Calculated properties

Q: What does r2SCAN give for the neutral Ti vacancy in TiFeNiAl in F-43m (32 atoms/cell)?
A: The avg. 1NN radial relaxation around the defect (+ outward, − inward) is -0.082 Å and the greatest distance moved by any host atom is 0.210 Å.

Task: estimate the HSE06 result for Rb substituting for Cs (site 2 of 3) in Cs3KS2 in P-4m2 (1 in 12).
Answer: theoretical largest spacing between adjacent energy levels near the Fermi level 2.809 eV and theoretical highest occupied to lowest unoccupied eigenvalue gap 2.809 eV

Q: What does HISS give for Mg5Pd4Ni(110) surface in P4/mmm (8.5 Å thick film) (remark: doubtful: it includes the strain energy of another functional's geometry)?
A: The surface formation energy is 1.18 J/m².

Q: What does PET-OMAD-S+D3(BJ) (machine-learned potential) give for Al2GaS3 in C2/m?
A: The B0 is 34 GPa.

Q: What does SG4 give for the (001) surface of LaNiCu2 in P-1 (18.0 Å film)?
A: The electronic density of states near the Fermi level (within about 0.2 eV) is 0.630 states/eV per atom.

Task: estimate the r2SCAN+D3(BJ) result for In3GaAl2Te6 in Cm.
Answer: CBM effective mass 0.27 m_e

Task: estimate the r2SCAN+D3(BJ) result for N substituting for O (site 2 of 3) in GeS2O8 in C2/m (1 in 24).
Answer: cell length a 9.344 Å, length of lattice vector b 6.717 Å, c 4.457 Å, mean distance between the dopant and the closest atom 1.518 Å and relative change in mean atomic volume 0.551 %

Q: What does vdW-DF2 give for ordered Y2Sn0.5Si0.5S in I-4m2?
A: The volume is 26.2 Å3/atom.

Task: estimate the PET-MAD-S 1.6 (machine-learned potential) result for Nb7AlB6 in C2 (pair in the middle configuration).
Answer: pair interaction energy (negative = attractive) -0.395 eV

Task: estimate the PBEsol+DMFT result for a neutral Fe vacancy (8-fold site) in Fe8Ga in I4/mmm (27-atom cell).
Answer: largest local d moment surviving at long times in the paramagnet 2.204 Bohr magnetons and largest unscreened (instantaneous) d-shell local moment 2.594 Bohr magnetons

Task: estimate the r2SCAN result for Ti2FePtN in Cmmm.
Answer: magnetic moment per atom 0.43 Bohr magnetons per atom

Task: estimate the HSEsol result for MnCoAlB2(010) surface in Amm2 (10.1 Å thick film) (remark: doubtful: it includes the strain energy of another functional's geometry).
Answer: surface formation energy 3.41 J/m²

Q: What does PET-OMat-S (machine-learned potential) give for the neutral Nb vacancy in ordered Ta1.75Nb0.25N in P3m1 (pure-element reservoirs, 48-atom supercell)?
A: The E_f is 2.10 eV.

Q: What does GFN1-xTB (tight binding) give for a neutral Ti-on-Mo antisite defect (site 3 of 3) in TiMo3Se8 in Pmm2 (48 atoms/cell) (remark: doubtful: it relaxed to a cell whose proportions differ from the given one's by over 8%)?
A: The electronic density of states near the Fermi level (within about 0.4 eV) is 0.566 states/eV per atom.

Task: estimate the r2SCAN+D3(BJ) result for the neutral O vacancy (site 2 of 4) in Ti3GeO8 in P-4m2 (48 atoms/cell) (remark: doubtful).
Answer: total spin moment ms of the cell 0.425 Bohr magnetons and highest spin moment of any atom 0.031 Bohr magnetons

Task: estimate the HISS result for a (010)-oriented film of RbAg2Cl3 (slab thickness of about 8 Å, indexed in the ordered cell, Ag atoms nearest the surface replaced with Cu).
Answer: theoretical bandgap energy 3.02 eV

Q: What does HSE06 give for CoPt5(110) surface in P4/mmm (7.7 Å thick film)?
A: The magnetic moment per atom is 0.59 Bohr magnetons per atom.

Task: estimate the PBEsol+D3(BJ) result for the neutral Zn vacancy (site 2 of 3) in MgZn5O6 in P2 (pure-element reservoirs, 24-atom supercell) (remark: doubtful: it includes the strain energy of another functional's geometry).
Answer: E_f 6.21 eV

Task: estimate the r2SCAN result for Rb4I3BrF4 in Amm2.
Answer: hole effective mass (harmonic mean over directions) 1.301 m_e and E_mix (ref. RbIF and RbBrF, both I4/mmm) -6.225 meV atom⁻¹

Q: What does r2SCAN+D3(BJ) give for ordered MgBr0.5I1.5 in Pm?
A: The volume is 32.7 Å3/atom.

Q: What does rev-vdW-DF2 give for a neutral interstitial H atom in GeSb2S4 in R3m (28 atoms/cell)?
A: The greatest distance moved by any host atom is 0.304 Å.

Task: estimate the LDA result for Sr2MgS3(10-10) surface in P-3m1 (14.0 Å thick film) (remark: doubtful: it includes the strain energy of another functional's geometry).
Answer: surface formation energy 1.09 J/m²

Task: estimate the vdW-DF-C09 result for Hf3Sc3Rh4In6 in Amm2 (remark: doubtful: it includes the strain energy of another functional's geometry).
Answer: ΔHf -0.64 eV atom⁻¹

Task: estimate the N12 result for a neutral Si-on-Cr antisite defect in chromium disilicide (CrSi2) in Fddd (Si-rich environment, 36 atoms per supercell).
Answer: E_f 2.53 eV